Calculated properties

Si0.5Ge0.5(100)-(2×1) slab whose dimer atoms each carry one H, surface Si atom (bonded to Si and 2 Ge, and to O of the adsorbate; 0.1 Å below the adsorbate-free surface's top heavy atom) beside reacted HCOOH (turned into CH3O2 (with H from the slab, on Si)), adsorbed at a surface density of 0.82 × 10¹⁴ per cm² by r2SCAN+rVV10 (remark: one random arrangement of the alloy; other products may be lower) → bond length Si-Si 2.35 Å, shortest bond length Si-Ge 2.40 Å, longest bond length Si-Ge 2.47 Å, bond length Si-O (to the adsorbate) 1.65 Å
amorphous indium gallium zinc oxide with an atomic ratio of In:Ga:Zn = 2:1:2, O atom (bonded to 1 In and 3 Zn; 2.45 Å from the defect) at an O vacancy (charge +2; the missing O was bonded to 1 Ga and 3 Zn; nearest metals Ga at 2.1 Å, Zn at 2.2 Å, Zn at 2.3 Å, Zn at 2.7 Å and Zn at 3.2 Å) by r2SCAN (remark: such values missed their lab check; a learned potential made the glass; includes a lasting rearrangement of the glass) → quadrupole coupling C_Q of ¹⁷O -1.75 MHz, field-gradient asymmetry η 0.68
amorphous indium gallium zinc oxide with an atomic ratio of In:Ga:Zn = 2:1:1, Ga atom (neighbours O at 1.81, 1.81 and 1.85 Å; nearest metal Zn at 2.62 Å; 2.45 Å from the defect) with the most spin in its sphere at an O vacancy holding one H (charge 0; as H on metal; the missing O was bonded to 3 In and 1 Ga; nearest metals In at 1.8 Å, In at 2.4 Å, Ga at 2.5 Å, In at 3.5 Å and In at 3.6 Å) by r2SCAN (remark: not checked against measurements; a learned potential made the glass; this method's Ga and In couplings were 30 to 70% too small in two measured radicals; the isotropic part lacks core polarization; this form is never the stable one in HSE06) → isotropic ⁶⁹Ga hyperfine coupling 971 MHz, principal ⁶⁹Ga hyperfine value (smallest in size) 906 MHz, principal ⁶⁹Ga hyperfine value (middle in size) 909 MHz, principal ⁶⁹Ga hyperfine value (largest in size) 1099 MHz
CuAl2 [I4/mcm], (301) surface, outer planes as cut: Al/Al/Cu/Al at depths of 0.0/0.1/0.5/0.9 Å, axes: 6.0 × 6.0 × 4.9 Å by rev-vdW-DF2 (remark: not checked against measurements) → work function 4.26 eV